the reaction Ru(PF3)* → Ru* + PF3* on Ru/Si-terminated CsCl-type RuSi(110)
functional: RPBE//rev-vdW-DF2
remark: this method puts whole depositions too far uphill
reaction energy (each species adsorbed separately): 0.18 eV

gas-phase dissociative ionization e⁻ + BH(NEtMe) → BH⁺ + NEtMe + 2 e⁻
functional: PBE0-D3(BJ)//ωB97X-D3(BJ)
remark: not checked against measurements
thermochemical threshold energy at 0 K: 14.38 eV

rhodium, V(Rh)-Mn(Rh), in the most stable geometry along its diffusion pathway
functional: DFT (r2SCAN)
local moment on the solute: 3.7 μB
change in the total moment from the defect: 2.0 μB

gas-phase dissociative electron attachment e⁻ + MoCp(CO)(NO) → Mo(CO)(NO)⁻ + Cp
functional: ωB97M-V//ωB97X-D3(BJ)
remark: not checked against measurements; spin-contaminated
thermochemical threshold energy at 0 K: 3.40 eV

an O vacancy near the interface of Si4O5N2 on Si(001), 1.9 Å into the amorphous Si4O5N2 from interface 1, total charge +1, reaction: Si-H-Si → Si-Si + H on a nearby anion
functional: DFT (r2SCAN)
remark: one path at one site in one model; only H's modes are counted; not checked against measurements
zero-point correction to the forward barrier (with hydrogen): -0.059 eV
zero-point correction to the forward barrier (with deuterium): -0.041 eV
zero-point correction to the reverse barrier (with hydrogen): -0.161 eV
zero-point correction to the reverse barrier (with deuterium): -0.114 eV
zero-point correction to the reaction energy (with hydrogen): 0.103 eV
zero-point correction to the reaction energy (with deuterium): 0.073 eV

bare Ru(0001) slab, reaction HfCpCl3 → Hf(C5H5)Cl2* + Cl* (HfCpCl3 = trichloro(cyclopentadienyl)hafnium) at a full inhibitor layer of acetic acid (bound by AcOH → C2H3O2* + ½ H2; 7.6 per nm²), less one molecule per cell,, 1.57 nm² periodic slab, gas held at 10 Pa
functional: transition-state theory on rev-vdW-DF2//r2SCAN+rVV10
remark: not checked against measurements; from a constrained structure, not a true saddle; the inhibitors move aside, over an unknown barrier; with estimated vibrations
log10 of the rate constant of the reaction from the adsorbed state in s⁻¹ (250 °C): -18.1

F⁻-mediated splitting of Si(OH)F2-OSiH3 (SiO2 model cluster) at its Si–O bond under aqueous conditions, 1 M etchant, 6 more waters treated explicitly, associative channel
functional: ωB97M-V/C-PCM//B3LYP-D4
remark: this method missed its lab check
Gibbs energy of the fifth transition state relative to the separated reactants (Si-O breaks, 25 °C): 19.5 kJ/mol
Gibbs energy of the product complex relative to the separated reactants (25 °C): -15.3 kJ/mol

formation of 2 CHC* from adsorbed CHCCCH on the Si-terminated (011) facet of IrSi (axis lengths c > a > b)
functional: rev-vdW-DF2
remark: the barrier may be too low, as DFT didn't follow the whole path
C-C distance in the transition state (breaking bond): 2.38 Å
magnitude of the transition state's imaginary frequency (rigid slab): 314 cm-1
net Bader charge on the adsorbate in the transition state: -1.66 e
zero-point correction to the forward barrier: -0.10 eV